First-principles data

crystal & system & method & remark & lowest segregation energy, referenced to a substitutional site in bulk Rh (negative values favour segregation) [eV] \\
\hline
Ti at the coincidence interface of Rh(111) with N-terminated TiN(111) & one solute atom per 1.00 nm², matched at 16:13 surface cells, rotated by 13.9°, TiN strained by -0.4% and -0.4% & DFT (PBEsol) & not checked against measurements; an idealized interface, with no sites tried inside the TiN & -1.46 \\